Calculated properties

* amorphous Ga-Zn oxide (Ga:Zn = 1:2), Zn atom (bonded to 5 O at 2.00 to 2.10 Å), defect-free, quenched sample 3: LAK on r2SCAN geometries (remark: such values missed their lab check; a learned potential made the glass) ⁶⁷Zn quadrupole coupling C_Q (eQV_zz/h) 19.9 MHz